Computed values

* Pca2_1 HfO₂ (110) slab in vacuum (8 cation layers), polar axis [001], no adsorbates: LDA on r2SCAN+rVV10 geometries (remark: not checked against measurements) specific surface energy (mean of both faces) 1.87 J m-2, ΔE_tot w.r.t. the bulk P21/c phase 581.8 meV per cation, energy of the uncleaved crystal above the bulk monoclinic phase (space group P21/c) 48.6 meV per cation, unsigned vacuum potential jump ΔV_vac between opposite faces 0.01 eV
* free-standing (001) slab of monoclinic (P21/c) Hf₀.₅Zr₀.₅O₂ with 2 cation layers, 27 Å² in-plane cell with alternate Hf and Zr layers, 2 O replaced by 2 × 2 F at each of the two surfaces: r2SCAN on r2SCAN+rVV10 geometries (remark: not checked against measurements) specific surface energy (mean of both faces, relative to the crystal and free HF and H2O at 0 K) -1.11 J m-2, energy with respect to the bulk monoclinic (P21/c) phase and isolated HF and H₂O molecules at 0 K -922.7 meV per cation, energy of the uncleaved crystal above the bulk monoclinic phase (space group P21/c) 0.3 meV per cation, total-energy change per oxygen atom of the bare film replaced by 2 F, with uptake of HF and release of H₂O (exothermic if negative) -2.498 eV, unsigned vacuum potential jump ΔV_vac between opposite faces 0.11 eV
* free-standing (1̄01) slab of monoclinic (P21/c) ZrO₂ with 8 cation layers, pristine surfaces, ε_biaxial = -1.5%: r2SCAN on r2SCAN+rVV10 geometries (remark: not checked against measurements) specific surface energy (mean of both faces, relative to the equally strained crystal) 1.45 J m-2, relative energy (unstrained monoclinic P21/c bulk taken as zero) 406.2 meV per cation, bulk energy change from the unstrained monoclinic (P21/c) phase to the parent crystal at the slab's strain 18.1 meV per cation, unsigned vacuum potential jump ΔV_vac between opposite faces 0.00 eV